Computed values

Task: estimate the MS2 result for NaPdPS4 [Fmmm].
Answer: computed largest energy gap near the Fermi level 1.626 eV and computed energy gap between occupied and unoccupied states 1.626 eV

Task: estimate the r2SCAN result for Ru incorporated on the Ta sublattice (RuTa) in trirutile ZnTa2O6 (substitution level 1/8).
Answer: cell spin magnetic moment 3 μ_B

Task: estimate the PBEsol+DMFT result for a neutral Sr vacancy (site 1 of 2) in Sr3HfNb2O9 [P4/mmm] (30-atom cell).
Answer: maximum long-time d-shell magnetic moment in the paramagnetic phase 0.177 μ_B and largest equal-time local magnetic moment of any d shell 1.424 μ_B

Q: What does PBEsol give for Sb incorporated on the Te sublattice (SbTe) in Cu2HgSiSe2Te2 [C2] (substitution level 1/8)?
A: The computed energy gap between occupied and unoccupied states is 0.000 eV.

Q: What does PBEsol give for Co incorporated on the Fe sublattice (CoFe) in Mn3FeAl4 [P4/mmm] (substitution level 1/4) (remark: doubtful)?
A: The cell spin magnetic moment is 24.38 μ_B.

Q: What does WC give for InGaS3 [Cc]?
A: The electron effective mass is 0.20 m₀.

Task: estimate the r2SCAN+rVV10 result for Ag6InSb [P4/mmm].
Answer: electronic DOS in a window of about ±0.4 eV centered on the Fermi energy 0.263 states/eV per atom

Task: estimate the LDA result for the (1 0 0) facet of Ba3Sn2 [P43212] (9.8 Å thick) (remark: doubtful: it includes the strain energy of another functional's geometry).
Answer: surface energy σ 0.63 J/m²

Task: estimate the PET-OMAD-S (machine-learned potential) result for the (0001) facet of Mg4Cu2Zn [R-3m] (7.0 Å thick).
Answer: surface energy σ 0.82 J/m²

Task: estimate the HSE06 result for OsRuFe2P4 [Pm] (remark: doubtful).
Answer: volume per atom 12.2 Å³ per atom

Task: estimate the PET-OMat-S (machine-learned potential) result for Co2Al3 [P-3m1].
Answer: volume per atom 13.7 Å³ per atom

Q: What does PBEsol give for Ag incorporated on the In sublattice (AgIn) (next to 11 Au and 1 In) in Au8In3 [C2/m] (substitution level 1/9)?
A: The electronic DOS in a window of about ±0.4 eV centered on the Fermi energy is 0.280 states/eV per atom.

Task: estimate the PBEsol result for a neutral At vacancy in MgH4O2At2 [C2/m] (36-atom cell, from the pure elements).
Answer: E_form 3.21 eV

Task: estimate the LDA result for a two-dimensional structure of Ge3Te4 [R-3m] (1L nanosheet).
Answer: computed E_gap 0.00 eV

Q: What does PBEsol give for the (11-20) surface of Sc2TeSe [P63/mmc] (3.9 Å film)?
A: The surface energy σ is 0.72 J/m².

Task: estimate the PBEsol result for Sn incorporated on the Al sublattice (SnAl) in ordered Ga0.8Al0.2As [I-4] (substitution level 1/4) (remark: doubtful).
Answer: ΔE_sub 1.22 eV

Q: What does HSE06 give for Pb incorporated on the Ge sublattice (PbGe) in Ba2GeSe4 [P21/m] (substitution level 1/4)?
A: The computed largest energy gap near the Fermi level is 1.802 eV and the computed energy gap between occupied and unoccupied states is 1.802 eV.

Task: estimate the HSE06 result for the (11-20) surface of IrCo3Ni2 [P3m1] (7.7 Å film).
Answer: electronic DOS in a window of about ±0.2 eV centered on the Fermi energy 0.185 states/eV per atom and spin polarization near the Fermi level 8.83 %

Task: estimate the PBEsol result for the (10-10) facet of Zn6Se5Te [P31m] (18.1 Å thick).
Answer: ionization potential (IP) 5.50 eV

Q: What does rigid-ion Morse (force field) give for SrCa3Ge2O8 [Amm2]?
A: The volume per atom is 12.1 Å³ per atom.

Q: What does HISS give for a neutral O monovacancy (VO) in aluminate sodalite Cd4Al6O12S (46-atom supercell)?
A: The computed largest energy gap near the Fermi level is 3.548 eV and the computed energy gap between occupied and unoccupied states is 3.548 eV.

Q: What does HSEsol give for Pd2Si [P31m]?
A: The electronic DOS in a window of about ±0.4 eV centered on the Fermi energy is 0.171 states/eV per atom.

Q: What does HSE06 give for the (11-20) facet of PtPd5 [P-6m2] (5.4 Å thick)?
A: The electron work function is 5.21 eV.

Q: What does HSE06 give for the (11-20) facet of ordered Hf0.75Ti0.25As [P3m1] (3.7 Å thick)?
A: The electron work function is 4.63 eV.

Q: What does LAK give for the (1 0 0) facet of LiCaAs [P4/nmm] (10.5 Å thick)?
A: The conduction band minimum below the vacuum level is 2.07 eV.

Q: What does PBEsol give for the (1 0 0) facet of Sc4Ge2O [I4/mmm] (8.3 Å thick)?
A: The surface energy σ is 1.34 J/m².

Task: estimate the r2SCAN result for a neutral Al vacancy (next to 6 Al, 2 Pt, 2 Rh and 4 Ru) in RuRhPtAl3 [Amm2] (24-atom cell).
Answer: electronic DOS in a window of about ±0.4 eV centered on the Fermi energy 0.236 states/eV per atom

Task: estimate the r2SCAN result for Te substituting for S (site 2 of 4) in Hg3Zn4S7 [I-4m2] (1 in 14).
Answer: ΔE_sub 0.78 eV

Task: estimate the TASK result for a sheet of CaTlSCl [R3m] (1 layer).
Answer: computed lowest direct bandgap 4.705 eV

Task: estimate the EV93 result for Fe substituting for Ni in NiTa2O6 [P42/mnm] (1 in 4).
Answer: cell spin magnetic moment 9.999 μ_B and largest atomic spin magnetic moment 3.667 μ_B

Q: What does BEEF-vdW give for the (10-10) facet of ZrPo [P63/mmc] (6.5 Å thick) (remark: doubtful: it includes the strain energy of another functional's geometry)?
A: The surface energy σ is 0.24 J/m².

Q: What does PBEsol give for Sn2Ge6SeS3Te4 [Pm] (remark: doubtful: the gap is so narrow that the bands may be inverted)?
A: The electron effective mass is 0.16 m₀.